Computed values

r²SCAN run on Nb (Im3̄m), unsupported nanowire of diameter 1.34 nm with its axis along [110], made, 36 atoms in one repeat length finished: share of the bulk's bonds lost in the ideal cut (bonds of up to 3.45 Å) = 22 %, share of undercoordinated atoms in the ideal cut = 67 %